Task: estimate the r²SCAN result for GaTeI (space group P3m1).
Answer: magnetic moment 0.0 μB per atom

Task: estimate the r2SCAN+rVV10 result for Ti3S2Br6 (space group P-3m1) (remark: the magnetic order is undecided).
Answer: magnetic moment 0.2 μB per atom

Task: estimate the r2SCAN+rVV10 result for Pb2(C2O4)F2 (space group C2/m).
Answer: magnetic moment 0.0 μB per atom

Q: What does r²SCAN give for SnSi$_{3}$S$_{8}$ (space group P$\bar{4}$)?
A: The magnetic moment is 0.0 μB per atom.